Q: What does r²SCAN+rVV10 give for GeAs2Te4 (R-3m) (+0.5% (0001) biaxial strain)?
A: The strain normal to the (0001) plane is -0.586 %.